First-principles data

Crystal & Symmetry & Case & Functional & Remark & Result \\
\hline
Rh3Sn & I4/mmm & - & r2SCAN with spin–orbit coupling & - & anisotropy constant K -0.93 MJ/m³; magnetocrystalline energy -0.12 meV per magnetic atom \\
MgZr4Cu & P4/mmm & - & r2SCAN & - & lowest bulk plasmon energy 13.56 eV \\
Ni2CoSi & P4/mmm & - & r2SCAN with spin–orbit coupling & - & anisotropy constant K 0.48 MJ/m³; magnetocrystalline energy 0.13 meV per magnetic atom \\
CoAsS & Pmn21 & interstitial H & HSE06 & - & (1+/0) thermodynamic transition level above the valence band edge 0.37 eV; (1+/0) thermodynamic transition level below the conduction band edge 0.44 eV \\
BaAgAs & No. 194 & barium self-interstitial (Ba$_\text{i}$) & r2SCAN+rVV10 with HSE06 band edges & - & (2+/1+) thermodynamic transition level above the valence band edge 0.46 eV; (2+/1+) thermodynamic transition level below the conduction band edge 0.23 eV; (1+/0) thermodynamic transition level above the valence band edge 0.66 eV; (1+/0) thermodynamic transition level below the conduction band edge 0.03 eV \\
Sr$_{6}$TiO$_{8}$ & No. 225 & p-type transport & HSE06 with spin–orbit coupling & - & S at carrier concentration 1e+18 cm⁻³ and T = 600 K 817 uV/K; S at carrier concentration 1e+19 cm⁻³ and T = 600 K 618 uV/K; S at carrier concentration 1e+20 cm⁻³ and T = 600 K 420 uV/K; S at carrier concentration 1e+21 cm⁻³ and T = 600 K 223 uV/K \\
La5V3O7S6 & Pmmn & - & r2SCAN & - & 2p-projected electron count per O site in the occupied bands 4.7; centroid of the occupied O 2p PDOS (E$_{F}$ = 0) -4.38 eV; 3p-projected electron count per S site in the occupied bands 4.7; centroid of the occupied S 3p PDOS (E$_{F}$ = 0) -3.25 eV \\
SrSn3Se4 & Pm & - & r2SCAN with spin–orbit coupling & The undoped crystal's own electrons and holes change the coefficient by 10 μV/K or more up to 10¹⁸ per cm³ at 900 K, and the second set's often at heavier doping and lower temperature too. Those values hang on the gap, and on giving electrons and holes the same relaxation time. r2SCAN usually makes a gap too narrow. HSE06 gives these bands a gap of 0.83 eV & Seebeck coefficient at zero doping and 300 K with 1/τ(E) ∝ DOS(E) -160 uV/K \\
K$_{3}$RuO$_{4}$F & No. 140 & - & r2SCAN with spin–orbit coupling & - & anisotropy constant K 0.10 MJ/m³; magnetocrystalline energy 0.099 meV per magnetic atom \\
K2Li2NpS4 & C2/m & - & r2SCAN & - & Li quadrupolar coupling magnitude 0.037 MHz; maximum lithium nuclear quadrupole resonance (NQR) frequency 0.019 MHz \\
tetragonal BaTiO3 & P4mm & W on Ti's site & DD-RSH-CAM & further charges may be stable; By its imaginary polar vibration the perfect crystal would distort at 0 K, and these numbers are for the undistorted form; this method failed its lab check on such levels & (2+/1+) thermodynamic transition level below the conduction band edge 1.13 eV; (1+/0) thermodynamic transition level below the conduction band edge 0.58 eV \\
ferroelectric LiNbO$_{3}$ & - & oxygen self-interstitial (O$_\text{i}$) & r2SCAN with HSE06 band edges & further charges may be stable & ZPL (h⁺ capture at q = -2) 2.52 eV; Franck–Condon shift for hole capture at charge -2 1.13 eV; peak emission energy E$_{em}$ for hole capture at charge -2 (if radiative) 1.39 eV; free-to-bound emission linewidth at 300 K (hole capture in charge state -2) 0.64 eV \\
PdSn$_{4}$ on a CdSe(000$\bar{1}$) substrate & - & - & r2SCAN with HSE06 band edges & this method failed its lab check & n-SBH 0.13 eV; p-SBH 1.29 eV \\
Hg$_{3}$CdS$_{4}$ & No. 31 & - & r2SCAN+rVV10 & - & rms displacement u$_{rms}$ of S along [100] at T = 298 K 0.144 Å; rms vibrational amplitude of S in the b direction at 298 K 0.143 Å; rms displacement of S along c at 298 K 0.145 Å \\
Ca$_{8}$ZnAl$_{2}$ & No. 12 & - & r2SCAN & - & Ca 3d contribution to N(E$_{F}$) in states per eV per Ca atom 0.21; Zn 3d contribution to N(E$_{F}$) in states per eV per Zn atom 0.002; Al 3p contribution to N(E$_{F}$) in states per eV per Al atom 0.25 \\
Y$_{2}$RhIrAl$_{4}$ & No. 38 & 193Ir Mössbauer resonance & r2SCAN & - & quadrupolar splitting for Ir -1.58 mm/s; Ir-site V$_{zz}$ -9.62 ×10²¹ V/m²; η$_{Q}$(Ir) 0.64 \\